DFT-HSE06 predicts that orthorhombic strontium aluminate (Ama2) has an energy of formation of -3.20 eV/atom. As measured, SrAl2O4 (P21) has a formation enthalpy of -2340.5 kJ/mol (298 K).

DFT-r2SCAN predicts that monoclinic Y₄H₁₁F (Cm) (remark: doubtful) has a hole mass (harmonic mean over directions) of 0.233 m_e.

EAM (force field) gives TaMo (Fd-3m) (on the lattice of WMo) a shear modulus (Hill average) of 103.1 GPa, a Young's modulus (Hill average) of 275.0 GPa, an elastic constant C11 of 389.5 GPa, an elastic constant C12 of 218.2 GPa, an elastic constant C44 of 116.7 GPa and a Poisson's ratio (Hill average) of 0.334.

DFT-r2SCAN predicts that trigonal Hf₂Ni₃CuGa₂ (P3m1) (-0.75% uniaxial strain parallel to [0001]) has a density of states within about 0.2 eV of the Fermi level of 0.367 states/eV per atom, an energy relative to the unstrained cell of 0.641 meV/atom and a uniaxial stress, positive in tension of -1.851 GPa.

DFT (LDA) gives rhombohedral Pb₃HgZn₃S₇ (R3m) a volume of 25.2 Å³/atom.

DFT-r2SCAN predicts that orthorhombic ZnInPO (Pmc2₁) (uniaxial strain ∥ [100]: -2.25%, transverse dimensions constant) has a density of states within about 0.2 eV of the Fermi level of 0.050 states/eV per atom, an energy relative to the unstrained cell of 5.225 meV/atom and a uniaxial stress, positive in tension of -4.089 GPa.

GAM predicts that orthorhombic K₂AgCl (Cmcm) has a volume of 36.4 Å³/atom.

DFT-PBEsol gives rhombohedral CuFe₃Ni₃ (R3m) (remark: doubtful) a density of states within about 0.2 eV of the Fermi level of 1.094 states/eV per atom and a largest spin moment on one atom of 2.402 μB.

DFT-PBEsol gives monoclinic FeTi₂Si₂ (C2/m) a density of states within about 0.2 eV of the Fermi level of 0.559 states/eV per atom.

SCAN+rVV10 predicts that tetragonal BaPrAlO₄ (I4mm) has a net moment of 0.29 μB/atom.

PBEsol+DMFT predicts that α-molybdenum diboride (P6/mmm) (-1% uniaxial strain parallel to [11̄00]) has a largest lasting moment of a d shell in the paramagnet of 0.147 μB, a largest instantaneous moment of a d shell of 1.743 μB and a mass enhancement of the quasiparticles of 1.139.

r²SCAN+D3(BJ) predicts that triclinic C₃H₆Cl₆Si₃ (P1̄) (under 0.5 GPa) has a lowest optical phonon at the zone centre (negative if imaginary) of 42.99 cm⁻¹.

r²SCAN-L gives tetragonal germanium ditelluride (I4/mcm) a volume of 28.7 Å³/atom.

rMS-RPBEl predicts that cubic Cr₃Ir (Pm3̄n) (under 10 GPa) has a density of states within about 0.2 eV of the Fermi level of 1.360 states/eV per atom.

DFT-PBEsol gives trigonal SrLaZn₂Si₂ (P3̄m1) (+0.75% equibiaxial strain in (0001)) a density of states within about 0.2 eV of the Fermi level of 0.426 states/eV per atom, an energy relative to the unstrained cell of 1.084 meV/atom and a mean in-plane stress, positive in tension of 1.163 GPa.

DFT-r2SCAN gives monoclinic Ti₂CdBr₄ (C2/m) a shear modulus (Hill average) of 8.73 GPa, a Young's modulus (Hill average) of 21.93 GPa, a Poisson's ratio (Hill average) of 0.257, a longitudinal speed of sound in a polycrystal of 2.490 km/s, a transverse speed of sound in a polycrystal of 1.425 km/s and an elastic Debye temperature of 153.2 K.

DFT-r2SCAN predicts that ScTe2 (Immm) has a longest distance from Sc to its first shell of neighbours of 3.183 Å.

SOGGA gives trigonal Hg₅ZnS₂Te₄ (P3m1) (keeping the Cd₅ZnS₂Te₄ lattice) an elastic constant C44 of 12.00 GPa, a Poisson's ratio (Hill average) of 0.374, a longitudinal speed of sound in a polycrystal of 3.030 km/s, a transverse speed of sound in a polycrystal of 1.358 km/s and an elastic Debye temperature of 147.7 K.

mBEEF predicts that tetragonal Ba₂ZrS₂Te₂ (I4/mmm) (+1.5% uniaxial strain parallel to [001]) has a volume of 32.7 Å³/atom.

PET-OMat-S (machine-learned potential) gives tetragonal Fe₂PtAl₃ (P4/mmm) a bulk modulus of 175 GPa.

MACE-MPA-0 (machine-learned potential) predicts that Ni2AlIn (Pmma) (+1.2% shear strain between [010] and [100]) has an energy relative to the unstrained cell of 0.294 meV/atom and a shear stress of 0.491 GPa.

PET-MAD-S 1.6 (machine-learned potential) gives CaAgSb (P-6m2) a shear modulus (Hill average) of 25.39 GPa, a Young's modulus (Hill average) of 64.03 GPa, an elastic constant C11 of 112.5 GPa, an elastic constant C12 of 48.85 GPa, an elastic constant C13 of 17.04 GPa and an elastic constant C33 of 53.12 GPa.

DFT (LDA) gives orthorhombic Al₂GaPAs₂ (Imm2) ([100]–[001] shear strain: +6.75%) a calculated smallest direct gap of 1.333 eV.

PBEsol+DMFT gives orthorhombic Co₅Cu₃ (Pmm2) a largest lasting moment of a d shell in the paramagnet of 1.012 μB, a largest instantaneous moment of a d shell of 1.635 μB and a mass enhancement of the quasiparticles of 2.519.